Mg5P2Te2 (space group R-3m)
functional: r²SCAN+rVV10
ρ_calc: 3.54 g/cc
energy above the convex hull of competing phases: 141 meV/atom
cohesive energy Ec: 3.12 eV atom⁻¹

KMn2F7 (space group Cmce)
functional: r²SCAN+U
ρ_calc: 3.75 g/cc
energy above the convex hull of competing phases: 98 meV/atom